Calculated properties

compound  symmetry  case  theory  remark  result
A15 V3Ga  -  no spin  GGA-PBEsol  -  average volume per atom 13.2 Å³ per atom
SiC  No. 8  -  r²SCAN  -  density of states within about 0.2 eV of the Fermi energy 0.141 states/eV per atom
BaCd2Sb2  No. 36  -  PBE+D3  doubtful  density of states within about 0.2 eV of the Fermi energy 0.088 states/eV per atom
FeB-type YNi  No. 62  -1.6% biaxial strain in the (001) plane  GGA-PBEsol  -  first-shell Y bond distance (max.) 2.975 Å; ε⊥ (normal to the (001) plane) 2.061 %